Simulation summary

Formula & Space group & Case & Theory & Remark & Result & lab value \\
\hline
Mg3Zn3S2Te4 & P3m1 & - & MACE-MPA-0 (machine-learned potential) & - & lowest optical phonon at the zone centre (negative if imaginary) 24.65 cm⁻¹ & - \\
Eu2CuZn & R3m & - & r2SCAN+D3(BJ) & - & elastic constant C12 35.54 GPa; elastic constant C13 16.04 GPa; elastic constant C33 28.22 GPa; elastic constant C44 9.70 GPa; largest spin moment on one atom 7.032 μB; Poisson's ratio (Hill average) 0.409 & - \\
MgRuNiAl & F-43m & - & DFT (LDA) & without LO-TO splitting & highest zone-center phonon 358 cm⁻¹ & - \\
BaMn2Bi2 & I4/mmm & at p = 0.5 GPa & MACE-MPA-0 (machine-learned potential) & - & volume 27.6 Å³ per atom & - \\
KAlSeTe & I212121 & +3.6% uniaxial strain along [010], other dimensions held & DFT-PBEsol & - & lowest optical phonon at the zone centre (negative if imaginary) 38.54 cm⁻¹; mean electronic relative permittivity 5.217; long-wavelength refractive index (mean over directions) 2.284 & - \\
Cs2PtF6 & Fm-3m & - & hybrid DFT (HSE06) & - & calculated smallest direct gap 5.068 eV & - \\
BaPtCuZn & R3m & - & DFT (r2SCAN) & - & lattice constant a 4.392 Å; density 8.312 g/cm³; mean distance to the nearest neighbour 2.683 Å & - \\
K2TiF6 & Fm-3m & - & DFT-PBEsol & - & onset of strong absorption (10 per μm) 5.290 eV; reflectance at 589 nm 5.429 %; refractive index at 589 nm 1.608; extinction coefficient at 589 nm 0.000; refractive index at 193 nm 1.601; extinction coefficient at 193 nm 0.356 & K2TiF6 (P-3m1): refractive index = 1.475 (at 589 nm) \\